[r²SCAN ΔSCF on r²SCAN+rVV10 geometries] pristine RuAl(110), surface Ru atom (bonded to 6 Al and 4 Ru, and to O and Si of the adsorbate; 0.2 Å above the adsorbate-free surface's top heavy atom) beside reacted Si(OEt)4 (split into C6H15O3Si (on Al and Ru) and C2H5O (on Al and Ru)), coverage = 1.00/nm2 (remark: its lab check passed, but had no case like this; other products may be lower): core-level Ru 3d5/2 binding-energy shift (relative to the substrate's own line) = 0.34 eV, initial-state part of the Ru 3d5/2 shift (relative to the substrate's own line) = 0.36 eV, final-state (screening) part of the Ru 3d5/2 shift (relative to the substrate's own line) = -0.02 eV